Calculated properties

Within r2SCAN, CaPd2Sb in R-3m is found to have a magnitude of e²qQ/h at the Pd site of 145 MHz, a frequency of the uppermost Pd NQR line of 43.6 MHz, an electric field gradient (EFG) V$_{zz}$ at antimony nuclei of 2.38 ×10²¹ V/m², a η of the EFG at Sb of 0.00, a magnitude of e²qQ/h at the Sb site of 31.3 MHz and a frequency of the uppermost Sb NQR line of 9.39 MHz.
Within r2SCAN+rVV10, Cs2BaZnBi2 in Pmc21 is found to have an electric field gradient (EFG) V$_{zz}$ at barium nuclei of 11.4 ×10²¹ V/m², a η of the EFG at Ba of 0.19, a magnitude of e²qQ/h at the Ba site of 64.9 MHz, a frequency of the uppermost Ba NQR line of 32.7 MHz, an electric field gradient (EFG) V$_{zz}$ at zinc nuclei of 9.75 ×10²¹ V/m² and a η of the EFG at Zn of 0.11.